HSE06 run on Ba₃SrAg₄P₂As₂ [Cm] (remark: doubtful: it includes the strain energy of another functional's geometry) finished: mixing energy relative to Sr₂Ag₂PAs and Ba₂Ag₂PAs in the P-6m2 structure = 4.095 meV atom⁻¹